Calculated properties

Compound; Space group; System; Functional; Remark; Result
orthorhombic TiSi2 (titanium disilicide); Fddd; bound S–vacancy pair, with the vacancy on the Ti site,, S coordination: 4 Ti + 6 Si, one Si shifted from Si site to Ti site, includes vacancy creation, reference states: gaseous S2 for S, pure element for removed Ti; RPBE on rescaled r²SCAN geometries; not checked against measurements; "solution energy without ZPE correction 3.56 eV; impurity solution energy after r2SCAN zero-point correction 3.59 eV"
interstitial Sr in amorphous Si3N4; -; q = +2 e, Fermi level in mid-gap, arithmetic mean over the global-minimum sites of the cells; r²SCAN+rVV10 on r²SCAN geometries; "not checked against measurements; a learned potential made the glass; the guest binds to a flaw of the glass in some cells"; "heat of solution relative to bulk Sr -1.53 eV; solution energy relative to a free Sr atom -3.51 eV"
porous organosilicate glass (SiCOH) with a CH3:Si ratio of 2:3 (Si27C18O45H54 model); -; one N2 molecule, lowest-energy site in one cell, centered 2.96 Å from the nearest atom of the pristine glass, shortest contact N–H 2.82 Å; PBE0-D3(BJ) on r²SCAN+rVV10 geometries; "not checked against measurements; the glass is a bond-switching model"; gas insertion energy E_ins (w.r.t. the free gas, negative for binding) -0.20 eV
hexagonal V2AlC (vanadium aluminum carbide); P63/mmc; ruthenium on the vanadium site; r2SCAN; not checked against measurements; Ru impurity formation energy, referenced to bulk Ru and bulk V 1.17 eV
cubic Ir (iridium); Fm-3m; vacancy-trapped oxygen, O coordinated by 3 Ir, vacancy formation energy included, O from H2O releasing H2; r²SCAN+rVV10 on rescaled r²SCAN geometries; not checked against measurements; "solution energy without ZPE correction 4.38 eV; impurity solution energy after r2SCAN zero-point correction 4.17 eV"
interstitial Al in amorphous HfSiO4; -; q = +1 e, Fermi level in mid-gap, arithmetic mean over the global-minimum sites of the cells; r²SCAN+rVV10 on r²SCAN geometries; "not checked against measurements; a learned potential made the glass"; "heat of solution relative to bulk Al -0.83 eV; solution energy relative to a free Al atom -4.57 eV"
cubic CoAl (cobalt aluminide); Pm-3m; bound F–vacancy pair, with the vacancy on the Al site,, F coordinated by 4 Al and 1 Co, one Co displaced from its site onto the Al sublattice, vacancy formation energy included, F from HF with H2 as by-product, removed Al referenced to elemental Al; r²SCAN+rVV10 on rescaled r²SCAN geometries; "not checked against measurements; run without spin, though r2SCAN would give the crystal moments; run without spin, though it lies lower with spin"; "solution energy without ZPE correction 4.87 eV; impurity solution energy after r2SCAN zero-point correction 4.79 eV"
carbon-bridged OSG (SiCOH) with bridging CH2:O = 1:3 (model Si32C16O48H32); -; one H2 molecule, most favorable site in one cell, center to nearest glass atom 2.91 Å before insertion, shortest contact after insertion 2.79 Å for H–H; r²SCAN+rVV10; "not checked against measurements; the glass is a bond-switching model"; "gas insertion energy E_ins (w.r.t. the free gas, negative for binding) -0.13 eV; ZPE correction to the solution energy 0.05 eV"
interstitial Al atom in organosilicate glass (SiCOH) with one methyl per three Si atoms; -; charge state q = 0, lowest-energy site per supercell, averaged over supercells; PBEsol on r²SCAN geometries; "not checked against measurements; the glass is a bond-switching model"; "heat of solution relative to bulk Al 2.29 eV; solution energy relative to a free Al atom -1.52 eV"
an extra Ru atom in amorphous WSi2; -; relaxed from the largest voids, mean over sites; RPBE on r²SCAN geometries; "not checked against measurements; a learned potential made the glass"; heat of solution relative to bulk Ru -1.26 eV
tetragonal TiAlN2; I41/amd; tin on the nitrogen site, ordered phase of the alloy; r2SCAN; not checked against measurements; Sn impurity formation energy, referenced to bulk Sn and N2 13.98 eV
an extra Cu atom in amorphous Ge2As3Se5; -; charge +1, Fermi level at mid-gap, mean over cells' lowest sites; r2SCAN; "not checked against measurements; a learned potential made the glass; the guest binds to a flaw of the glass in some cells"; "heat of solution relative to bulk Cu 0.11 eV; solution energy relative to a free Cu atom -3.78 eV"
densified form of amorphous SiO2; -; one Cl2 molecule, lowest-energy site in one cell, centered 2.53 Å from the nearest atom of the pristine glass, shortest contact Cl–O 2.89 Å; r²SCAN+rVV10; "not checked against measurements; the glass is a bond-switching model; for the intact gas, which may also react with the glass"; "gas insertion energy E_ins (w.r.t. the free gas, negative for binding) -0.20 eV; ZPE correction to the solution energy 0.04 eV"
borosilicate glass with a 4:15 molar ratio of boron to silicon (model composition Si30B8O72); -; one H2 molecule, lowest-energy site in one cell, centered 3.07 Å from the nearest atom of the pristine glass, shortest contact H–O 2.75 Å; PBE0-D3(BJ) on r²SCAN+rVV10 geometries; "not checked against measurements; the glass is a bond-switching model"; gas insertion energy E_ins (w.r.t. the free gas, negative for binding) -0.14 eV
tetragonal WSi2 (tungsten disilicide); I4/mmm; titanium on the silicon site, rich conditions defined by equilibrium with the elemental solids or by vacancy formation energies falling to zero, other intermetallic or compound phases disregarded; RPBE on r²SCAN geometries; "not checked against measurements; may not be converged with the cell's size"; "dissolution energy of Ti from bulk Ti (W-rich) 0.46 eV; dissolution energy of Ti from bulk Ti (Si-rich) 0.91 eV"
cubic TaC (tantalum monocarbide); Fm-3m; oxygen in an interstitial position, most stable position, O coordination: 1 C, O source: O2(g); PBEsol on rescaled r²SCAN geometries; not checked against measurements; "solution energy without ZPE correction 2.14 eV; impurity solution energy after r2SCAN zero-point correction 2.21 eV"
interstitial La in amorphous Al2SiO5; -; charge state q = 0, lowest-energy site per supercell, averaged over supercells; r2SCAN; "not checked against measurements; a learned potential made the glass; charge or spin leaves the guest in some cells"; "heat of solution relative to bulk La -0.94 eV; solution energy relative to a free La atom -4.87 eV"
an extra Mo atom in silicon-rich hydrogenated amorphous silicon nitride (SiN:H) with 13% H; -; charge +3, Fermi level at mid-gap, mean over cells' lowest sites; r2SCAN; "not checked against measurements; the glass is a bond-switching model; charge or spin leaves the guest in some cells; an electronic state is unsure"; "heat of solution relative to bulk Mo 5.59 eV; solution energy relative to a free Mo atom -0.02 eV"
cubic RuAl (ruthenium aluminide); Pm-3m; bound O–vacancy pair, with the vacancy on the Ru site,, O coordinated by 2 Al and 3 Ru, vacancy formation energy included, O referenced to O2 gas and removed Ru to elemental Ru; RPBE on rescaled r²SCAN geometries; not checked against measurements; "solution energy without ZPE correction 0.36 eV; impurity solution energy after r2SCAN zero-point correction 0.40 eV"
amorphous SiOCN (hydrogen content 11 at.%, cell composition Si40O40N18C10H14); -; one H2 molecule, most favorable site in one cell, center to nearest glass atom 2.55 Å before insertion, shortest contact after insertion 2.40 Å for H–H; r²SCAN+rVV10; "not checked against measurements; the glass is a bond-switching model"; "gas insertion energy E_ins (w.r.t. the free gas, negative for binding) -0.14 eV; ZPE correction to the solution energy 0.05 eV"
Rh; Fm-3m; interstitial I, most stable site, I taken from I2 gas; RPBE on rescaled r²SCAN geometries; "not checked against measurements; the small cell strains the interstitial, raising its energy"; "solution energy without ZPE correction 7.95 eV; impurity solution energy after r2SCAN zero-point correction 7.98 eV"
tetragonal TiAl3 (titanium trialuminide); I4/mmm; germanium on the aluminum site, most favorable crystallographically distinct site; r2SCAN; not checked against measurements; Ge impurity formation energy, referenced to bulk Ge and bulk Al -0.05 eV
interstitial Ru in amorphous Ta3N5; -; q = +4 e, Fermi level in mid-gap, arithmetic mean over the global-minimum sites of the cells; PBEsol on r²SCAN geometries; "not checked against measurements; a learned potential made the glass; the glass settled further in some cells"; "heat of solution relative to bulk Ru 0.14 eV; solution energy relative to a free Ru atom -7.62 eV"
cubic TiN (titanium mononitride); Fm-3m; manganese in an interstitial position; optB86b-vdW on r²SCAN geometries; not checked against measurements; heat of solution of Mn from bulk manganese 6.59 eV